Compound  Space group  Case  Functional  Remark  Substitution energy [eV]
SrCu2O3  Cmmm  Ca substituting for Cu, 1 in 12  DFT-PBEsol  -  -3.8
B1 ScSe  -  C_Se, 1 in 16  PET-OMat-S (machine-learned potential)  -  0.8
TiCr2  Fd-3m  Rh_Ti, 1 in 8  hybrid DFT (HSE06)  -  0.6
delafossite CuO2Sc  R-3m  boron substitutional on copper, 1 in 13  MACE-MPA-0 (machine-learned potential)  -  -0.9
Ca2Pt3Cu  R-3m  Li_Cu, 1 in 4  hybrid DFT (HSE06)  -  -0.3
1T-PtS2  -  Re_Pt, 1 in 9  DFT (LDA)  doubtful: it includes the strain energy of another functional's geometry  1.6
L12 VPt3  -  Ag_Pt, 1 in 24  DFT (r2SCAN)  -  1.1
black P  -  C_P, 1 in 24  DFT (r2SCAN)  doubtful: it includes the strain energy of another functional's geometry  1.8
Ti3NbMn4  Pmmm  substitutional vanadium on the titanium site (14-fold site), 1 in 12  OFR2  doubtful: it includes the strain energy of another functional's geometry  -0.1
HfNbZn2  P4/mmm  Ti_Hf, 1 in 8  r2SCAN+SOC  doubtful: it includes the strain energy of another functional's geometry  -0.1
beta-Nb2C  P-31m  Sc_Nb, 1 in 18  DFT-PBEsol  -  0.5
NaBa4B3N6  Im-3m  P substituting for N, 1 in 12  optB86b-vdW  doubtful: it includes the strain energy of another functional's geometry  1.8